DFT results

According to Stillinger-Weber (force field), Cd2Zn5Se7 [R3m] has a bulk modulus B_0 of 62 GPa.

At the PBEsol+D3 level, BaAgAl6 [P4/mmm] shows a density of states within about 0.2 eV of the Fermi energy of 0.293 states/eV per atom.